Simulation summary

TiN-capped hcp Ru(0001) with a thin, melt-quenched cap, areal atomic density of layer 43 nm⁻², 2 samples averaged, 101 Å² periodic surface cell by r2SCAN (remark: a learned potential made the layer) => d_Ru-N (mean, added atom–substrate bonds) 2.17 angstrom, d_Ru-Ti (mean, added atom–substrate bonds) 2.90 angstrom